r²SCAN+rVV10 predicts that the reaction O-H* + acetone → O-(acetone·H)* on amorphous SiO2 with 4.1 OH per nm² (1.45 nm² cell) (remark: one patch of a glass that a learned potential made; the slab has a lower form) has a d_TS(H–O) of the bond formed in the reaction of 1.07 Å, a d_TS(C–O) of the bond formed in the reaction of 2.08 Å, an O–H separation at the saddle point for the bond that breaks of 1.42 Å, a TS imaginary frequency (lower bound) of 677 cm⁻¹ and a ZPE(TS) − ZPE(separated reactants) of -0.05 eV.